Simulation summary

Task: estimate the DFT-PBE result for a (0001)-oriented surface of D019 Mg3Sn (film 12.8 angstroms in thickness).
Answer: density of states within about 0.2 eV of the Fermi energy 0.406 states/eV per atom